| Crystal | Case | Functional | Remark | Result |
|---|---|---|---|---|
| bare α-Al2O3(0001) | etch step *Al + *OH + HBr(g) → *Al-Br + H2O(g) (HBr turning OH into H2O; once the site has reacted with 1 HBr), 1.37 nm² cell | r2SCAN+rVV10 | charges from the smooth valence density | partial charge (Bader) on the reacting oxygen at the transition state -1.50 e; partial charge (Bader) on the reacting bromine at the transition state -0.36 e; partial charge (Bader) on the reacting hydrogen at the transition state 0.33 e |
| geminal-silanol-terminated α-quartz SiO2(0001) (9.7 OH nm⁻²) | etch step (*O)2SiCl2 + HF(g) → (*O)SiCl2F + *OH (HF breaking the Si-O back bond), 1.44 nm² surface cell | r2SCAN+rVV10 | charges from the smooth valence density | partial charge (Bader) on the reacting oxygen at the transition state -1.56 e; partial charge (Bader) on the reacting silicon at the transition state 3.10 e; partial charge (Bader) on the reacting fluorine at the transition state -0.81 e; partial charge (Bader) on the reacting hydrogen at the transition state 0.69 e |